First-principles data

Task: estimate the r2SCAN+rVV10 result for F-43m InP(110) on I4/mmm CaO2(001).
Answer: separation work 1.13 J m⁻², minimum atom–atom distance between film and substrate 1.57 Å and interface dipole potential step ΔV 0.622 eV

Q: What does r2SCAN+rVV10 give for hexagonal LiPd(10-10) on cubic TaN(100)?
A: The separation work is 2.31 J m⁻², the minimum atom–atom distance between film and substrate is 2.15 Å and the work function of LiPd minus that of TaN is 1.40 eV.

Q: What does r2SCAN+rVV10 give for tetragonal Ta3B2(100) on rhombohedral Ti5Al2C3(0001)?
A: The separation work is 4.32 J m⁻², the minimum atom–atom distance between film and substrate is 2.18 Å and the work function of Ta3B2 minus that of Ti5Al2C3 is -0.190 eV.

Q: What does r2SCAN+rVV10 give for a Cu(111)/Ta-terminated ε-TaN-structured TaN(0001) stack?
A: The ideal work of separation (W_sep) is 4.74 J m⁻², the adhesion work (no more than twice the surface energy of the metal) is 3.71 J m⁻², the contact angle θ is 0 ° and the interface distance d_int is 1.94 Å.

Task: estimate the r2SCAN+rVV10 result for F-43m BeTe(110) on P63mc ZnO(11-20).
Answer: separation work 1.20 J m⁻², minimum atom–atom distance between film and substrate 1.48 Å and interface dipole potential step ΔV 0.467 eV

Task: estimate the r2SCAN+rVV10 result for Im-3m Na(100) on Fm-3m GdSb(100).
Answer: separation work 0.601 J m⁻², minimum atom–atom distance between film and substrate 3.04 Å and work function of Na minus that of GdSb -1.42 eV

Task: estimate the r2SCAN+rVV10 result for Pd(001) on MgTiO3(0001) (ilmenite structure) (remark: this method failed a lab check: a work of adhesion's change between two substrates).
Answer: ideal work of separation (W_sep) 1.04 J m⁻², adhesion work (no more than twice the surface energy of the metal) 1.04 J m⁻² and contact angle θ 120 °

Task: estimate the r2SCAN+rVV10 result for cubic ScPt(110) on monoclinic CuAl(001).
Answer: separation work 2.66 J m⁻², minimum atom–atom distance between film and substrate 2.43 Å and work function of ScPt minus that of CuAl -0.796 eV

Q: What does r2SCAN+rVV10 give for I4/mmm Li2CN2(213) on P42/mnm TiO2(100), fit 3?
A: The separation work is 0.760 J m⁻², the minimum atom–atom distance between film and substrate is 1.88 Å and the interface dipole potential step ΔV is -0.974 eV.

Q: What does r2SCAN+rVV10 give for rhombohedral KPrS2(10-14) on tetragonal SnO2(101)?
A: The separation work is 0.953 J m⁻², the minimum atom–atom distance between film and substrate is 2.40 Å and the interface dipole potential step ΔV is -1.72 eV.

Task: estimate the r2SCAN+rVV10 result for cubic MgRh2O4(100) on cubic MgSe(100).
Answer: separation work 2.15 J m⁻², minimum atom–atom distance between film and substrate 1.95 Å and interface dipole potential step ΔV 1.37 eV

Q: What does r2SCAN+rVV10 give for orthorhombic Pt3Ge2(101) on cubic BeSe(100) (remark: this method failed a lab check: work of separation)?
A: The separation work is 1.26 J m⁻².

Task: estimate the r2SCAN+rVV10 result for hexagonal Ru(10-10) on tetragonal Ga2AsP(001) [zincblende (100)] (remark: this method failed a lab check: work of separation).
Answer: separation work 3.41 J m⁻²

Q: What does r2SCAN+rVV10 give for cubic ZrN(100) on tetragonal Ba2SnO4(001) (remark: this method failed a lab check: work of separation)?
A: The separation work is 0.630 J m⁻².

Q: What does r2SCAN+rVV10 give for bct In(110) on rhombohedral KPrTe2(0001), coincidence cell 3 (remark: this method failed a lab check: work of separation)?
A: The separation work is 0.437 J m⁻².

Task: estimate the r2SCAN+rVV10 result for Au(111) on LiF(001) (rock salt structure) (remark: this method failed a lab check: a work of adhesion's change between two substrates).
Answer: ideal work of separation (W_sep) 0.400 J m⁻², adhesion work (no more than twice the surface energy of the metal) 0.401 J m⁻² and contact angle θ 132 °

Q: What does r2SCAN+rVV10 give for cubic MgS(100) on cubic NbRuSb(110)?
A: The separation work is 1.11 J m⁻², the minimum atom–atom distance between film and substrate is 2.56 Å and the interface dipole potential step ΔV is -0.745 eV.

Q: What does r2SCAN+rVV10 give for cubic PbTe(100) on orthorhombic GeSe(100)?
A: The separation work is 0.429 J m⁻², the minimum atom–atom distance between film and substrate is 3.25 Å and the interface dipole potential step ΔV is -0.297 eV.

Q: What does r2SCAN+rVV10 give for α-Ta(110) on wurtzite-stannite Cu2MgSiS4(110) (remark: this method failed a lab check: work of separation)?
A: The separation work is 2.31 J m⁻².

Task: estimate the r2SCAN+rVV10 result for F-43m ZnTe(100) on Fm-3m MgSe(100).
Answer: separation work 0.368 J m⁻², minimum atom–atom distance between film and substrate 2.58 Å and interface dipole potential step ΔV 0.760 eV

Task: estimate the r2SCAN+rVV10 result for α-Al(110) on tetragonal LaCuOSe(100), coincidence cell 4 (remark: this method failed a lab check: work of separation).
Answer: separation work 1.61 J m⁻²

Task: estimate the r2SCAN+rVV10 result for trigonal Ag2F(10-10) on cubic AlAs(110) (remark: this method failed a lab check: work of separation).
Answer: separation work 2.12 J m⁻²

Task: estimate the r2SCAN+rVV10 result for a Ni(111)/CaSnO3(001) stack (remark: this method failed a lab check: a work of adhesion's change between two substrates).
Answer: ideal work of separation (W_sep) 2.16 J m⁻², adhesion work (no more than twice the surface energy of the metal) 2.16 J m⁻² and contact angle θ 97.3 °

Q: What does r2SCAN+rVV10 give for face-centered cubic Ag(100) on hexagonal Ba4Ta2O9(0001) (remark: this method failed a lab check: work of separation)?
A: The separation work is 0.281 J m⁻².

Q: What does r2SCAN+rVV10 give for tetragonal ZnGeAs2(100) on cubic SrTiO3(110), coincidence cell 3?
A: The separation work is 0.719 J m⁻², the minimum atom–atom distance between film and substrate is 1.84 Å and the interface dipole potential step ΔV is 0.709 eV.

Task: estimate the r2SCAN+rVV10 result for F-43m BeTe(111)A on P41212 TeO2(110), fit 4.
Answer: separation work 1.42 J m⁻², minimum atom–atom distance between film and substrate 1.53 Å and interface dipole potential step ΔV 1.69 eV

Q: What does r2SCAN+rVV10 give for R-3m HgIn(11-20) on P-6m2 MoP(10-10), fit 2?
A: The separation work is 1.34 J m⁻², the minimum atom–atom distance between film and substrate is 2.63 Å and the work function of HgIn minus that of MoP is -1.38 eV.

Q: What does r2SCAN+rVV10 give for face-centered cubic Pb(100) on rhombohedral MgCN2(01-12) (remark: this method failed a lab check: work of separation)?
A: The separation work is 0.346 J m⁻².

Task: estimate the r2SCAN+rVV10 result for a Co(0001)/corundum-structured Ga2O3(0001) stack (remark: this method failed a lab check: a work of adhesion's change between two substrates).
Answer: ideal work of separation (W_sep) 1.39 J m⁻², adhesion work (no more than twice the surface energy of the metal) 1.39 J m⁻² and contact angle θ 117 °

Q: What does r2SCAN+rVV10 give for cubic Li2Te(111) on rhombohedral Al2O3(01-12), coincidence cell 2?
A: The separation work is 0.704 J m⁻², the minimum atom–atom distance between film and substrate is 1.89 Å and the interface dipole potential step ΔV is -0.205 eV.

Q: What does r2SCAN+rVV10 give for trigonal HfS2(0001) on SiC(111)B (F-43m)?
A: The separation work is 0.769 J m⁻², the minimum atom–atom distance between film and substrate is 2.21 Å and the interface dipole potential step ΔV is 0.214 eV.

Q: What does r2SCAN+rVV10 give for B3 BeTe(110) on orthorhombic LaGaO3(100)?
A: The separation work is 1.71 J m⁻², the minimum atom–atom distance between film and substrate is 1.57 Å and the interface dipole potential step ΔV is 1.97 eV.